First-principles data

Crystal & Case & Theory & Remark & pre-reaction adsorption energy, negative when bound [eV] & Reaction energy with both reactants and products at infinite separation [eV] & pre-desorption reaction energy, from separated reactants to adsorbed products [eV] & Desorption energy of the gas-phase product [eV] \\
\hline
α-cristobalite SiO2(101) with 4.9 single silanols per nm² & reaction O-SiMe3* + SiCl4 → O-SiCl3* + SiMe3Cl (inhibitor's displacement; following O-H* + SiMe3(NMe2) → O-SiMe3* + HNMe2; the grafted Si is bonded to one O of the surface), 1.63 nm² cell & ωB97M-V//r²SCAN+rVV10 & not checked against measurements & -0.48 & -0.17 & -0.65 & 0.49 \\